First-principles data

Task: estimate the rev-vdW-DF2//r²SCAN+rVV10 result for trimethylaluminium adsorbed on a full inhibitor layer of acetic acid (bound by AcOH → C2H3O2* + ½ H2; 7.4 per nm²), less one molecule per cell, on bare tungsten(110) (1.48 nm² cell) (remark: not checked against measurements; a better pose may have been missed; the inhibitors move aside, over an unknown barrier).
Answer: energy of molecular adsorption, with negative values meaning bound 0.00 eV

Task: estimate the optB88-vdW//rev-vdW-DF2 result for cyclo[CH(O)CHCHCHCHCH] adsorbed on Rh(111) (remark: the same calculation in rev-vdW-DF2 missed its lab check).
Answer: formation energy taking H$_2$O(g), CH$_4$(g) and H$_2$(g) as reference states 5.21 eV

Q: What does ωB97M-V//r²SCAN+rVV10 give for the reaction B2H6(g) → BH3* + BH3(g) (dissociative adsorption; one BH3 stays on the Si atom) at the two atoms of one dimer (bare Si and bare Ge) on otherwise H-terminated Si(001)-(2×1) (2.36 nm² cell) (remark: r2SCAN+rVV10 missed its lab check on barriers; a lower path may exist; no saddle was found)?
A: The activation barrier relative to the adsorbed state is 1.03 eV and the energetic span δE, max(E$_j$ − E$_i$) with state j after state i, desorption included is 1.03 eV.

Task: estimate the r²SCAN+rVV10 result for a C atom (bonded to H and 2 O, and to Si of the surface) of intact adsorbed HCOOH on clean (010)-oriented NiSi surface (Pnma convention, b shorter than a and c) (coverage 0.89 per nm²) (remark: the thin slab distorts; the surface is metastable, as it has a lower form).
Answer: bond length d(C-H) 1.09 Å, shortest C–O bond length 1.39 Å, largest bonded C–O distance 1.47 Å, C–Si(surf) bond length 1.98 Å and vertical offset Δz from the highest non-H atom of the pre-adsorption surface 1.7 Å

Q: What does DFT (r2SCAN) give for Ta solute atom at the [001] symmetric tilt Σ5 (310) grain boundary in face-centred cubic Cu (one solute atom per 0.81 nm²) (remark: only its sign was checked against measurements)?
A: The Rice-Wang change in work of separation per solute atom, solute at its most stable site on either fracture surface (negative if embrittling) is 0.76 eV and the Δ(2γ_int), solute at its most stable site on either fracture surface is 0.15 J/m².

Q: What does DFT (r2SCAN) give for B substituting for Si at the coincidence interface of C54 TiSi2(001) with Si-terminated 3C-SiC(111) (substituting for Si 0.8 Å from the interface plane, one solute atom per 0.59 nm², matched at 3:7 surface cells, rotated by 10.7°, SiC strained by 1.6% and 1%, with a the shortest axis and c the longest) (remark: not checked against measurements; an idealized interface, with no sites tried inside the SiC; the solute relaxes over 1 Å off that site)?
A: The solute segregation energy, referenced to a substitutional site in bulk TiSi$_2$ (negative values favour segregation) is -1.16 eV.

Q: What does ωB97M-V/SMD//B3LYP-D4 with no outer waters give for [RuO(HO$_2$)$_2$(O$_2$)(H$_2$O)]⁰(aq) (trigonal bipyramidal, triplet, ligand bound by 3 O, protonated at O ×2; ligand, in any protonation state: peroxide) (remark: a ligand is largely a radical, so the oxidation state is only formal)?
A: The lowest Wiberg bond order from Ru to the ligand's O is 0.47, the highest Wiberg bond order from Ru to the ligand's O is 0.73, the Wiberg bond index (WBI) of the Ru–oxo bond is 1.64 and the Ru–O(water) Wiberg bond order is 0.26.

Task: estimate the DD-PBE0 result for a-InGaZnO (In:Ga:Zn = 1:2:1) with one O atom replaced by N (at an O site originally bonded to Ga at 1.84 Å, Zn at 1.92 Å, In at 2.10 Å, Fermi level at the conduction band minimum, against ½N2 and ½O2) (remark: a learned potential made the glass; not checked against measurements, and a related check on crystals missed; one site in one model).
Answer: charged-state formation energy (q = +1) 6.58 eV

Q: What does ωB97M-V//ωB97X-D3(BJ) give for the gas-phase reaction Si(CH3)3(NHSi(CH3)3) + SiF(OSiH3)3 → SiF(CH3)3 + Si(CH3)3(NHSi(OSiH3)3) (second reactant: a molecular model of a fluoride; surface modeled: silica) (remark: not checked against measurements; part of the path wasn't followed, so the barrier may be higher)?
A: The 298 K activation enthalpy for the singlet channel measured from the separated-reactant asymptote is 83.2 kJ/mol.

Task: estimate the rev-vdW-DF2//r²SCAN+rVV10 result for MgCp2 adsorbed on Si(111), with one H on each top Si atom (coverage 0.87 per nm², intact) (remark: not checked against measurements).
Answer: ΔE$_{ads}$ (negative means binding) -0.37 eV

Task: estimate the PBE0-D3(BJ)//ωB97X-D3(BJ) result for the gas-phase dissociative electron attachment e⁻ + AlMe(O2CH) → Al(O2CH)⁻ (rearranged) + CH3 (remark: not checked against measurements).
Answer: thermochemical threshold E$_{th}$(0 K) 1.70 eV

Q: What does DFT (r2SCAN) give for a self-supporting film (orientation (0001), thickness 0.43 nm) of osmium (P6$_3$/mmc, no. 194) (2 atomic layers, 300 K, current along [1-100]) (remark: not checked against measurements)?
A: The G$_{ball}$/W is 9.24 G₀/nm, the ballistic conductance per unit cross-sectional area is 1.66 ×10¹⁵ S/m², the area-normalized ballistic conductance relative to bulk is 1.47 and the electrical conductivity normalized to the bulk value for the same constant relaxation time is 1.08.

Q: What does r²SCAN+rVV10 give for 3-layer H-phase MoTe$_2$ with the stacking sequence AbA-CaC-AbA (sites lettered from the bottom, anions in capitals)?
A: The interlayer distance between the facing atomic planes of layers 1 and 2 from the bottom is 3.568 Å and the interlayer distance between the facing atomic planes of layers 2 and 3 from the bottom is 3.568 Å.

Q: What does PBE0-D3(BJ)//ωB97M-V give for the gas-phase reaction W(OEt)5 → W(OH)(OEt)4 + C2H4 (remark: not checked against measurements)?
A: The enthalpy of activation at 298 K (one step) is 236.2 kJ/mol.

Q: What does B3LYP-D4/C-PCM give for the intermediate in the aqueous cleavage of the Si-Br bond of SiH(SiH3)2-Br (a cluster model of silicon after a halogen's etch) by water (3 further explicit waters, in pure water, associative path; at this point: adduct)?
A: The Si–Br distance to the leaving group is 2.794 Å, the new Si–O bond length is 1.857 Å and the ∠(new bond, bond to LG) is 176 °.

Task: estimate the LDA on r²SCAN+rVV10 geometries result for a free-standing (100) film of 6 cation layers cut from rutile (P42/mnm) TiO2 (2×2 cell, with 3 × (O replaced by NH) on each face per 54 Å² cell) (remark: not checked against measurements; sensitive to the arrangement of H).
Answer: absolute value of the vacuum-level discontinuity across the film 0.03 eV

Q: What does HSE06 on r²SCAN+rVV10 geometries give for a substrate-free Hf$_{0.5}$Zr$_{0.5}$O$_2$ film with a thickness of 8 cation layers, cut parallel to the (101) plane of the polar Pca21 crystal (polar axis c, Hf and Zr in alternate planes, at -3% biaxial strain, with 1 × (OH⁻ added on the positive face and H⁺ added on the negative face) per 35 Å² cell) (remark: this method missed its lab check; sensitive to the arrangement of H; the k-mesh can miss a band edge)?
A: The bulk-referenced IP on the positive side of the polarization is 7.09 eV and the bulk-referenced IP on the negative side of the polarization is 7.02 eV.

Task: estimate the B2GP-PLYP-D3(BJ)//ωB97X-D3(BJ) result for the gas-phase dissociative ionization e⁻ + YMe → Y⁺ + CH3 + 2 e⁻ (remark: not checked against measurements; a ground state's spin is unsure).
Answer: thermochemical threshold E$_{th}$(0 K) 8.97 eV

Task: estimate the transition-state theory on HSE06-D3(BJ)//r²SCAN+rVV10 result for bis(ethylcyclopentadienyl)ruthenium adsorbed on a full inhibitor layer of butyltrihydroxysilane (bound by Si(nBu)(OH)3 → SiC4H11O3* + H*; 2.8 per nm²) on methylated amorphous SiO$_2$ with 2.8 × 10¹⁴ Si-CH$_3$/cm² and 1.4 × 10¹⁴ OH/cm² (SiOCH model) (1.45 nm² cell, gas at 10 Pa) (remark: not checked against measurements; one patch of a glass that a learned potential made; the slab may have a lower form; with estimated vibrations).
Answer: lg θ$_{eq}$ for molecular adsorption at 250 °C, with no reactions considered -7.3

Q: What does DFT (r2SCAN) give for H at a vacancy trap on the Al sublattice of Al1 Sc1 (Pm-3m, no. 221) (remark: not checked against measurements)?
A: The log10 of the vacancy concentration per host atom required to trap 50% of the H at 100 °C is -9.4, the log10 of the vacancy concentration per host atom required to trap 50% of the H at 400 °C is -5.4 and the log10 of the vacancy concentration per host atom required to trap 50% of the H at 800 °C is -3.6.

Task: estimate the optB88-vdW//rev-vdW-DF2 result for the reaction acac* → CH3CCHC(CH3)O* + O* on Al-terminated θ-CuAl2(001) (acac: acetylacetonate) (remark: not checked against measurements; the surface itself rearranges).
Answer: ΔE$_{rxn}$ (species adsorbed separately) -1.30 eV

Q: What does ωB97M-V//ωB97X-D3(BJ) give for the SnCl$_3$⁻ + OCH$_2$CF$_3$ dissociation channel of gas-phase SnCl$_3$(OCH$_2$CF$_3$)⁻ (remark: not checked against measurements)?
A: The 0 K dissociation energy is 1.57 eV.

Q: What does a collision-limit estimate on PBE0-D3(BJ) give for the gas-phase reaction ZrI4 → ZrI3 + I (remark: not checked against measurements)?
A: The log10 of the upper limit to the high-pressure-limit rate constant (s⁻¹) at 200 °C is -18.5, the log10 of the upper limit to the high-pressure-limit rate constant (s⁻¹) at 300 °C is -12.2 and the log10 of the upper limit to the high-pressure-limit rate constant (s⁻¹) at 400 °C is -7.8.

Task: estimate the ωB97M-V//r²SCAN+rVV10 result for the reaction [C2H2N3]* + Mo(CO)6 → [C2H2N3]Mo(CO)5* + CO at a full inhibitor layer of 1,2,4-triazole (bound by triazole + OH* → C2H2N3* + H2O; 2.7 per nm²), less one molecule per cell, on amorphous Al$_2$O$_3$ surface bearing 7.2 OH groups per nm² (1.11 nm² cell) (remark: not checked against measurements; one patch of a glass that a learned potential made; the separated products may be too high; the slab has a lower form).
Answer: ΔE, separated reactants → separated products 0.06 eV

Task: estimate the r²SCAN+rVV10 on rescaled rev-vdW-DF2 geometries result for inward carbon diffusion at WSi$_2$(112) (tetragonal phase, Si-terminated) (1.2 C atoms/nm², from its most stable site up to 2.15 Å deep to that 2.15 to 4.3 Å deep) (remark: not checked against measurements; the saddle leads to a state with a displaced host atom).
Answer: energy barrier for the entire pathway, neglecting zero-point vibrational energy 1.69 eV

Q: What does ωB97M-V//ωB97X-D3(BJ) give for gaseous IrO2(OH) (name: hydroxodioxoiridium) (remark: not checked against measurements; the double hybrid and the other functionals disagree)?
A: The IE_v is 10.77 eV and the IE_ad is 10.35 eV.

Q: What does r²SCAN with semicore states give for a Ga atom (bonded to 4 O at 1.82 to 1.87 Å) (the higher in coupling of 2 such) in amorphous InGaZnO4 of low density (5.24 g/cm³) (defect-free, quenched sample 6) (remark: such values missed their lab check; a learned potential made the glass)?
A: The ⁷¹Ga quadrupolar coupling constant C_Q is 17.3 MHz.

Q: What does ωB97M-V/SMD//B3LYP-D4 give for the aqueous cleavage of the Sn-O bond of Sn(OH)3-OSn(OH)3 (a cluster model of SnO2) by Cl⁻ (3 further explicit waters, etchant at 1 mol/L, a path on which the metal first binds the new group) (remark: this method missed its lab check; the metal has fewer neighbors than in many solids, so may react far more easily than its film; the metal may hold too few waters; ωB97M-V's barriers on metals are below measured ones; forms with a further bridge, which can be much lower, were left out)?
A: The largest free energy barrier at 25 °C measured from the reactants or any preceding minimum is 46.2 kJ/mol and the log10(k$_{Eyring}$/s⁻¹) per bond at 25 °C with 1 mol/L etchant is 4.7.

Q: What does hybrid DFT (HSE06) give for the $\mathrm{H_{i}}$ defect in zinc-blende indium(III) phosphide (in its lowest form at each charge)?
A: The ΔV$_{rel}$ (q = +1, E$_F$ = E$_V$) is 14.3 Å³, the charge-state +1 relaxation volume, Fermi level pinned to the conduction band edge is 28.4 Å³, the change in formation energy per unit tensile biaxial strain in the (001) plane for charge state +1 with the Fermi level at the valence band maximum is -57 meV/%, the rate of change of the formation energy with uniaxial-stress tensile strain along [110], q = +1, Fermi energy at the valence band edge, lowest value over orientations is -39 meV/% and the strain coefficient of the formation energy (tension positive) for uniaxial loading along [110] with free lateral relaxation, most positive over orientations, charge +1, Fermi level at E$_V$ is -17 meV/%.

Task: estimate the r²SCAN+rVV10 result for rock salt-type Al$_{0.83}$Sc$_{0.17}$N:La (4.17% of cations) (stress-free, one quasi-random Al38Sc8La2N48 cell).
Answer: effective coordination of N atoms 5.4 and average first-shell bond length of N 2.060 Å

Q: What does transition-state theory with Eckart tunneling on ωB97M-V//ωB97X-D3(BJ) give for the gas-phase oxidative addition Rh(CH2CHCH2)(CO)2 + HI → RhH(CH2CHCH2)I(CO)2 (remark: this method missed its lab check on rates; part of the path wasn't followed, so the barrier may be higher; overstated, as the saddle lies below the reactants; may be far slower at low pressure)?
A: The log10 of the reaction efficiency k/k$_{coll}$ at 100 °C in the high-pressure limit is -4.8, the log10 of the reaction efficiency k/k$_{coll}$ at 200 °C in the high-pressure limit is -4.7, the log10 of the reaction efficiency k/k$_{coll}$ at 300 °C in the high-pressure limit is -4.6 and the log10 of the reaction efficiency k/k$_{coll}$ at 400 °C in the high-pressure limit is -4.6.

Task: estimate the harmonic transition-state theory on rev-vdW-DF2 result for CH$_3$C(CH)CH$_2$* → CH$_3$C(CH)CH* + H* on Al/Sc-terminated Al$_3$Sc(111) (remark: this method missed its lab check on barriers).
Answer: log10 of the forward rate constant in s⁻¹ at 200 °C 9.4, log10 of the forward rate constant in s⁻¹ at 300 °C 10.1, log10 of the forward rate constant in s⁻¹ at 400 °C 10.5 and base-10 logarithm of the per-site reverse rate constant in s⁻¹ at 300 °C and unit coverages 5.1